Task: estimate the HSE03 result for a neutral $\mathrm{C_{i}}$ center in hexagonal Y$_7$Pt$_3$ [No. 186] (calculated in a cell of 40 atoms).
Answer: D(E) averaged from about 0.4 eV below to about 0.4 eV above E$_F$ 1.130 states/eV per atom